Computed values

Co diffusion in bulk fcc Ir | PBEsol (remark: the same calculation in r2SCAN missed its lab check) | Q (formation + migration): 4.36 eV
amorphous In-Ga-Zn-O (In:Ga:Zn = 1:1:2), O atom (bonded to 1 In and 3 Zn at 1.88 to 2.27 Å), sample 7, generated by quenching, no defect introduced | r2SCAN (remark: such values missed their lab check; a learned potential made the glass) | electric quadrupole coupling constant C_Q of the O-17 nucleus: 2.48 MHz | asymmetry ηQ of the quadrupole coupling tensor: 0.53
excess Zr atom in non-crystalline Ta₅₀N₃₂O₁₈, relaxed from the largest voids, site-averaged | PBEsol on r²SCAN geometries (remark: the same calculation in r2SCAN missed its lab check; a learned potential made the glass; single hops understate the barrier to diffusion) | activation energy of the lowest-barrier elementary jump: 1.24 eV
monoclinic HfO₂ (#14), hafnium-site silicon paired with hafnium-site tungsten (SiHf–WHf), total magnetization (μB): 2 for q = 0, 1 for q = -1, metastable minimum for q = -1 | r2SCAN (remark: from an extrapolated curve; such barriers missed their lab check, and real ones can be far lower) | Eb,n (classical, CC diagram, q = 0 before capture): 0.06 eV | Marcus barrier for electron capture in charge state 0: 0.08 eV
reaction Cu(hfac)(vtms)* → Cu(hfac)* + vtms* on Al-terminated θ-CuAl2(001) precovered with 21.9 Cu per nm², 1.83 nm² cell, hfac: hexafluoroacetylacetonate, vtms: vinyltrimethylsilane, SiC5H12 | optB88-vdW//rev-vdW-DF2 (remark: the same calculation in rev-vdW-DF2 missed its lab check on clean surfaces' barriers; the surface itself rearranges; the layer rearranges into a lower form than its reference; it may split as it lands; counts from the reactant's rearranged layer; the layer is metastable) | reaction barrier measured from the adsorbed reactant: 0.20 eV
amorphous In-Ga-Zn oxide (In:Ga:Zn = 1:4:1), Ga atom (bonded to 4 O; 3.80 Å from the defect) at an O vacancy (charge +2; the missing O was bonded to 2 Ga and 1 Zn; nearest metals Ga at 1.6 Å, Ga at 2.4 Å, Zn at 2.7 Å, Ga at 3.0 Å and Ga at 3.5 Å) | r2SCAN (remark: not checked against measurements; a learned potential made the glass; includes a lasting rearrangement of the glass; without the cell's charged background, about 0.2 eV higher per unit of positive charge; with the core hole its sign may differ) | initial-state chemical shift of the Ga 1s binding energy from its mean in the defect-free film: 0.12 eV | defect-induced initial-state shift in the Ga 1s binding energy of the same atom: -0.04 eV
wurtzite-type GaN with magnesium substituted on 16.7% and hafnium on 16.7% of the cation sites, (0001) film, 0% biaxial strain, Ga₃₂Mg₈Hf₈N₄₈ SQS cell, homogeneous polarization switching via the h-BN-like structure | PBEsol (remark: the same calculation in r2SCAN+rVV10 missed its lab check; real films switch at far lower fields) | intrinsic coercive field from the maximum slope of the switching path, forward: 25.9 MV/cm | intrinsic coercive field for backward switching, from the steepest slope of the energy path: 26.3 MV/cm
amorphous-phase GeSe₂, one N2 molecule, at one cell's bottleneck, in a ring of 10 Ge and 10 Se atoms, centred 2.47 Å from the nearest atom of the undisturbed glass, closest contact N to Se 2.96 Å, at the transition state | r²SCAN+rVV10 (remark: a learned potential made the glass; the top is approximate, as no saddle converged) | net AIM charge on the molecule: -0.05 e | molecular bond length: 1.114 angstrom | maximum displacement magnitude among the glass matrix atoms: 0.50 angstrom | glass strain energy: 0.32 eV